Simulation summary

We ran LDA on HgGeSe in Pmn21 (biaxially strained by +3.6% in the (001) plane) and found that its volume is 25.3 Å³/atom.